First-principles data

Formula & Symmetry & Method & Result \\
\hline
BaMgAu & P4/nmm & r²SCAN & states at Fermi level with spin-orbit coupling 0.75 per eV per atom \\
trigonal AlAu$_2$MgZn & #156 & r²SCAN & wavelength (dip in reflectance) 750 nm; reflectance (dip in reflectance) 45 % \\
tetragonal Al$_3$Ni$_2$Pt & #123 & r²SCAN & absorption of a small sphere in water (400 to 700 nm) 21 μm²/μm³; absorption of a small sphere in water (700 to 1350 nm) 7.9 μm²/μm³ \\
CdNiGe2O6 & C2/c & r2SCAN+U & electrons per atom (filled shells, Cd 4d) 9.9; band centre from the valence band top (filled shells, Cd 4d) -6.45 eV; electrons per atom (filled shells, Ni 3d) 8.2; band centre from the valence band top (filled shells, Ni 3d) -2.18 eV; electrons per atom (filled shells, Ge 4s) 0.5; band centre from the valence band top (filled shells, Ge 4s) -7.79 eV \\